Within r²SCAN, Ba2RhAuGa (P4/nmm) is found to have a maximum ρλ over the transport axes of 105 ×10⁻¹⁶ Ω m².
Mg₄CuIn (C2/c) was studied in r²SCAN, where its maximum ρλ over the transport axes equals 17.6 ×10⁻¹⁶ Ω m².
Within r²SCAN, Ti₃Ni₃PdAs₄ (Pm) is found to have a maximum ρλ over the transport axes of 159 ×10⁻¹⁶ Ω m².
Within r²SCAN, Zr₂MnNi₃ (P6₃/mmc) is found to have a maximum ρλ over the transport axes of 23.1 ×10⁻¹⁶ Ω m².
Sn₄AsTeSe₂ (P2/m) was studied in r2SCAN+rVV10, where its maximum ρλ over the transport axes equals 27.1 ×10⁻¹⁶ Ω m².
Within r²SCAN, La₂Ru₃PtGe₄ (P4̄m2) is found to have a maximum ρλ over the transport axes of 27.6 ×10⁻¹⁶ Ω m².
Ca₃N (P6₃/mcm) was studied in r2SCAN+rVV10, where its maximum ρλ over the transport axes equals 32.3 ×10⁻¹⁶ Ω m².
Within r²SCAN, Au₅Ga₂Ge₂ (C2/m) is found to have a maximum ρλ over the transport axes of 16.4 ×10⁻¹⁶ Ω m².
Within r²SCAN, Ca₆Pd₂Au (Immm) is found to have a maximum ρλ over the transport axes of 29.0 ×10⁻¹⁶ Ω m².
Within r2SCAN+U, Sr₂FeSnO₆ (P4/mmm) is found to have a maximum ρλ over the transport axes of 46.8 ×10⁻¹⁶ Ω m² and a charge-current spin polarization P_j of 100 %.
TaW3 (Cmcm) was studied in r²SCAN, where its maximum ρλ over the transport axes equals 13.3 ×10⁻¹⁶ Ω m².
Within r²SCAN, Zr₆PdGe₂ (P6̄2m) is found to have a maximum ρλ over the transport axes of 35.5 ×10⁻¹⁶ Ω m².
Within r²SCAN, YScAg₆ (C2/m) is found to have a maximum ρλ over the transport axes of 21.1 ×10⁻¹⁶ Ω m².
Pd₂Cu₃Au (Cmmm) was studied in r²SCAN, where its maximum ρλ over the transport axes equals 13.2 ×10⁻¹⁶ Ω m².
Within r²SCAN, Au2InAl (R-3m) is found to have a maximum ρλ over the transport axes of 11.1 ×10⁻¹⁶ Ω m².
ScV₂Pd₉ (P4/mmm) was studied in r²SCAN, where its maximum ρλ over the transport axes equals 64.3 ×10⁻¹⁶ Ω m².
Within r²SCAN, Ba₂NiSn₆ (P3̄m1) is found to have a maximum ρλ over the transport axes of 28.2 ×10⁻¹⁶ Ω m².
Within r2SCAN+rVV10, Cs₂In₂Cl₅ (Imma) is found to have a maximum ρλ over the transport axes of 460 ×10⁻¹⁶ Ω m².
Within r²SCAN, WFe₄Ge (Imma) is found to have a maximum ρλ over the transport axes of 35.4 ×10⁻¹⁶ Ω m².
Within r²SCAN, Mn₅Ru₆Ge (Cmmm) is found to have a maximum ρλ over the transport axes of 19.8 ×10⁻¹⁶ Ω m² and a charge-current spin polarization P_j of 50 %.
Within r²SCAN, Ca₃In₂ (P4₂/mnm) is found to have a maximum ρλ over the transport axes of 44.7 ×10⁻¹⁶ Ω m² and a charge-current spin polarization P_j of 44 %.
Within r²SCAN, Mn2Pd8Sn (C2/m) is found to have a maximum ρλ over the transport axes of 23.2 ×10⁻¹⁶ Ω m².
Zr₂Ti₄In₃N₃ (C2/c) was studied in r²SCAN, where its maximum ρλ over the transport axes equals 26.2 ×10⁻¹⁶ Ω m².
Within r²SCAN, Y₂Co₂Ge₂C (C2/m) is found to have a maximum ρλ over the transport axes of 39.0 ×10⁻¹⁶ Ω m².
Within r2SCAN+rVV10, Ca₅Y₃Se₈ (R3̄m) is found to have a maximum ρλ over the transport axes of 26.5 ×10⁻¹⁶ Ω m².
Within r²SCAN, MgMn₄Rh₅ (P4/mmm) is found to have a maximum ρλ over the transport axes of 77.0 ×10⁻¹⁶ Ω m².
Within r²SCAN, Ce₃Si₂ (P4/mbm) is found to have a maximum ρλ over the transport axes of 56.3 ×10⁻¹⁶ Ω m² and a charge-current spin polarization P_j of 1 %.
Ta₂RuB₂ (P4/mbm) was studied in r²SCAN, where its maximum ρλ over the transport axes equals 17.2 ×10⁻¹⁶ Ω m².
Within r2SCAN+rVV10, LaInBi₂ (P4/mmm) is found to have a maximum ρλ over the transport axes of 16.9 ×10⁻¹⁶ Ω m².
Sc2IrPtIn4 (Amm2) was studied in r²SCAN, where its maximum ρλ over the transport axes equals 21.1 ×10⁻¹⁶ Ω m².
Within r²SCAN, MnCo₂ (I4/mmm) is found to have a maximum ρλ over the transport axes of 13.1 ×10⁻¹⁶ Ω m² and a charge-current spin polarization P_j of 77 %.
Au7InAl2 (I4/mmm) was studied in r²SCAN, where its maximum ρλ over the transport axes equals 24.8 ×10⁻¹⁶ Ω m².